Simulation summary

We ran HSE06 on N on O's site next to interstitial H in MgO (Fm-3m) (in its lowest form at each charge) (remark: the pair may not be bound; not checked against measurements) and found that its E(0/2-) - E_VBM is 6.28 eV, its shift per unit pressure of the (0/-2) defect level measured from the valence band edge, ET − EV is 39 meV/GPa and its pressure coefficient of EC − ε(0/-2) is 26 meV/GPa.

When an inhibitor layer of butyltrihydroxysilane (bound by Si(nBu)(OH)3 → SiC4H11O3* + ½ H2) on bare Ru(0001) surface (1.57 nm² supercell) is calculated with r2SCAN+rVV10 (remark: this method missed its lab check on layers' densities and losses), the number of molecules per unit area at saturation (until sites run out or further molecules gain over 1.3 eV less than the first) is 5.1 molecules per nm².

When hydrogen in an interstitial position in zinc-blende ZnSe (F4̄3m, no. 216) (charge +1, C3v symmetry, local vibrational mode: the 2nd highest of 2, a bend or wag of H across its bond to Se, 2-fold degenerate) is calculated with r2SCAN, the fractional contribution of the defect's hydrogen atom to the kinetic energy of the mode is 0.89 and the kinetic energy fraction of the mode localized on a Se neighbor at 1.47 Å from the defect H is 0.04.

When delta′-Al3Li (Pm-3m) (averaged over orientations, single crystal with fully diffuse surfaces) is calculated with PBEsol + a Boltzmann size-effect model (remark: not checked against measurements; its bulk resistivity comes from a calculation that missed its lab check), the resistivity of a 5 nm wide square wire at 295 K is 20.2 uOhm cm, the resistivity of a 10 nm wide square wire at 295 K is 12.5 uOhm cm, the resistivity of a 20 nm wide square wire at 295 K is 8.48 uOhm cm and the resistivity of a 50 nm wide square wire at 295 K is 6.09 uOhm cm.

When the etch step (*O)3Si(OH) + HF(g) → (*O)2SiF(OH) + *OH (HF breaking the Si-O back bond) on amorphous SiO2 with 4.1 OH per nm² (at a site where one Si atom starts bonded to O at 1.60, O at 1.63, O at 1.64, O at 1.64 Å, 1.45 nm² cell) is calculated with r2SCAN+rVV10 (remark: one patch of a glass that a learned potential made; one site of one small amorphous model; the surface is metastable, as it has a lower form), the Bader charge on the reacting O atom in the transition state is -1.58 e, the Bader charge on the reacting Si atom in the transition state is 3.33 e, the Bader charge on the reacting F atom in the transition state is -0.82 e and the Bader charge on the reacting H atom in the transition state is 0.68 e.

We ran PBE0-D3(BJ)//ωB97X-D3(BJ) on the gas-phase ion-pair formation e⁻ + GaH2Me → GaH2⁺ + CH3⁻ + e⁻ (remark: not checked against measurements) and found that its thermochemical threshold Eth(0 K) is 10.24 eV.

We ran scalar-relativistic r2SCAN on an isolated neutral Na–Ca atom pair (minimum-energy electronic state among those found) and found that its E(HOMO) at a distance of 0.125 Å is -3.15 eV, its E(HOMO) at a distance of 0.15 Å is -2.94 eV, its E(HOMO) at a distance of 0.2 Å is -2.33 eV, its E(HOMO) at a distance of 0.25 Å is -3.58 eV, its E(HOMO) at a distance of 0.3 Å is -4.47 eV and its E(HOMO) at a distance of 0.35 Å is -5.11 eV.

When the hydrogen–nitrogen complex (Hᵢ–N(O)) in rutile germanium(IV) oxide (P4₂/mnm, no. 136) (charge 0, atom: N with 1 H at 1.02 Å, 3 Ge at 1.92 to 1.93 Å and 1 O at 2.49 Å, part of the defect) is calculated with HSE06 ΔSCF on r2SCAN geometries (remark: such values missed their lab check), the N 1s core-level binding energy shift relative to substitutional N on the O site in charge state -1 is 2.23 eV.

We ran ωB97M-V//ωB97X-D3(BJ) on the reaction Ru(CO)₂(g) → Ru(CO)(g) + CO(g) (remark: not checked against measurements; unsure, as CCSD(T) disagrees) and found that its BDE at 0 K is 1.53 eV.

We ran harmonic transition-state theory on rev-vdW-DF2 on CH₃Cl* dissociation to CH₃* + Cl* at the (211) surface of rhodium (remark: this method missed its lab check on barriers) and found that its log10 kf(200 °C) in s⁻¹ is 7.8, its log10 kf(300 °C) in s⁻¹ is 8.6, its log10 kf(400 °C) in s⁻¹ is 9.3, its log10 of the site-normalized backward rate constant in s⁻¹ at unit coverages, 300 °C is -5.0 and its log₁₀ of the surface reaction probability per collision from the gas phase at 300 °C is -0.1.

We ran RPBE-D3//r2SCAN+rVV10 on CHF3 adsorbed on bare Si(100), with buckled dimers (p(2×2)) (coverage 0.85 per nm², intact) (remark: the same calculation in r2SCAN+rVV10 missed its lab check) and found that its adsorbate binding energy Eb (more negative = stronger binding) is -0.16 eV.

We ran r2SCAN with HSE06 band edges on an indium-on-silicon substitution in β-trisilicon tetranitride (remark: the carriers may be the host's own; a charge may not be stable; a further charge may be stable; this method missed its lab check) and found that its lower limit of the stable charge states is -3 e.

We ran r2SCAN on amorphous Si₄O₅N₂ with one added Ga atom (q = +1, midgap Fermi level, mean over the most stable site in each supercell) (remark: not checked against measurements; a learned potential made the glass) and found that its formation energy in the Ga-rich limit (bulk Ga reference) is 0.89 eV and its dissolution energy with respect to a free Ga atom is -1.95 eV.

When the gas-phase dissociative electron attachment e⁻ + Sn(allyl) → Sn⁻ + allyl is calculated with r2SCAN-D4//ωB97X-D3(BJ) (remark: not checked against measurements), the thermochemical threshold Eth(0 K) is 0.64 eV.

We ran RPBE//rev-vdW-DF2 on the CHNH₂ adsorbate on Mo(110) (remark: the same calculation in rev-vdW-DF2 missed its lab check) and found that its formation energy w.r.t. CH₄(g) + NH₃(g) + H₂(g) is 1.14 eV.

When an antimony-on-nitrogen substitution in hexagonal gallium mononitride (charge +1, spin 1/2, about C1 symmetry, nucleus: Ga with 4 N at 1.92 to 1.95 Å, 4.98 Å from the atom with the most spin) is calculated with HSE06 (remark: the isotropic part lacks core polarization), the Fermi contact term for ⁶⁹Ga is 16.3 MHz and the ⁶⁹Ga anisotropic hyperfine parameter b (A∥ = a + 2b) is 3.50 MHz.